Calculated properties

cubic calcium nitride in Ia-3
functional: r2SCAN
mean vibrational wavenumber of the Ca sublattice: 216 cm⁻¹
mean vibrational wavenumber of the N sublattice: 357 cm⁻¹

Ag2CdGeS4 in I-42m, holes
functional: r²SCAN + spin-orbit coupling
remark: The undoped crystal's own electrons and holes change the coefficient by 10 μV/K or more up to 10¹⁸ per cm³ at 900 K, and the second set's often at heavier doping and lower temperature too. Those values hang on the gap, and on giving electrons and holes the same relaxation time. r2SCAN usually makes a gap too narrow. HSE06 gives these bands a gap of 1.63 eV
Seebeck coefficient at 900 K and a carrier concentration of 1e+18 cm⁻³: 458 uV/K
Seebeck coefficient at 900 K and a carrier concentration of 1e+19 cm⁻³: 574 uV/K
Seebeck coefficient at 900 K and a carrier concentration of 1e+20 cm⁻³: 381 uV/K
Seebeck coefficient at 900 K and a carrier concentration of 1e+21 cm⁻³: 192 uV/K

monoclinic La3Si2O7Cl3 in P2_1
functional: r2SCAN
static dielectric constant ε0: 13.7

Cu2HgSnTe4 in I-42m
functional: HSE06 + spin-orbit coupling
undoped a-axis Seebeck coefficient at 300 K: -150 uV/K
undoped a-axis Seebeck coefficient at 600 K: -123 uV/K
undoped a-axis Seebeck coefficient at 900 K: -100 uV/K
intrinsic c-axis thermopower at 300 K: -91 uV/K
intrinsic c-axis thermopower at 600 K: -83 uV/K
intrinsic c-axis thermopower at 900 K: -65 uV/K